Simulation summary

SevenNet-0 (machine-learned potential) predicts that cubic MgOSc₃ in #221 has a bulk modulus of 144 GPa.

PET-MAD-S 1.6 (machine-learned potential) predicts that cubic PdSi (palladium monosilicide) in #221 (external pressure of 3 GPa) has a bulk modulus of 176 GPa.

Stillinger-Weber (force field) predicts that rhombohedral Cd₅S₆SeZn₂ in #160 has a bulk modulus of 68 GPa.

DFT-PBEsol gives orthorhombic AlCsHg₂Te₄ in #23 a bulk modulus of 14 GPa.

DFT-PBEsol gives cubic TiZn₇ in #225 a bulk modulus of 96 GPa.

MACE-MPA-0 (machine-learned potential) gives Ba4Ga3Pb in Pmm2 a bulk modulus of 22 GPa.

PET-OMat-S (machine-learned potential) predicts that InTa3Bi5 in P6/mmm has a bulk modulus of 34 GPa.

SevenNet-0 (machine-learned potential) predicts that monoclinic InO₈P₂Ta in #12 has a bulk modulus of 32 GPa.

SevenNet-l3i5 (machine-learned potential) predicts that Co4Ag3 in R-3m has a bulk modulus of 154 GPa.

DFT-PBEsol gives cubic CoHfNiZr in #216 a bulk modulus of 166 GPa.

DFT-r2SCAN gives monoclinic AgCa₄Pd₃Zn₂ in #5 a bulk modulus of 63 GPa.

DFT (LDA) gives rhombohedral ordered Ba₀.₅Ca₀.₅F in #166 a bulk modulus of 58 GPa.